Compound & System & Method & Remark & Zn 2p chemical shift in binding energy, referenced to the average of all Zn sites in the defect-free film [eV] \\
\hline
non-crystalline In-Zn oxide of metal composition In:Zn = 1:5 & Zn atom (neighbours O at 1.90, 1.91 and 1.93 Å; nearest metal Zn at 3.09 Å; 2.34 Å from the defect) at an O vacancy (charge +2; the missing O was bonded to 4 Zn; nearest metals Zn at 1.9 Å, Zn at 2.3 Å, Zn at 2.3 Å, Zn at 2.6 Å and Zn at 3.1 Å) & HSE06 ΔSCF on r2SCAN geometries & not checked against measurements; a learned potential made the glass; without the cell's charged background, about 0.2 eV higher per unit of positive charge & 0.64 \\